Calculated properties

Task: estimate the rMS-RPBEl result for CuSiO3 (Pmma) (+1.5% uniaxial strain along [010]) (remark: not the ground state).
Answer: net magnetization 0.20 μ_B/atom